First-principles data

| Crystal | Space group | Method | Remark | Theoretical band-gap energy [eV] |
|---|---|---|---|---|
| mercury cadmium fluoride (Hg$_4$CdF$_{10}$) | #87 | HSE06 | - | 3.20 |
| Bi$_4$SeS$_5$ | #12 | HSE06 | - | 0.99 |
| TmNaP$_2$O$_7$ | #5 | HSE06 | 4f levels left out | 7.36 |
| copper oxide (Cu$_8$O$_7$) | #119 | HSE06 | - | 0.00 |
| Sr2CoHfO6 | P4/mmm | HSE06 | - | 0.00 |
| Cm$_2$O$_2$Se | #164 | HSE06 | - | 2.89 |
| AcAlF6 | R-3m | HSE06 | - | 9.85 |
| barium silver zirconium oxide (Ba$_4$AgZr$_3$O$_{12}$) | #229 | r²SCAN | - | 0.00 |